Simulation summary

BaAl4 (I4/mmm) by MACE-MPA-0 (machine-learned potential) → average volume per atom 24 Å^3/atom
HfNbO4 (P-4m2), neutral Nb vacancy, 24-atom cell by PBE → mean outward NN displacement Δr around the defect 0.425 Å, maximum change in position of a host atom 0.425 Å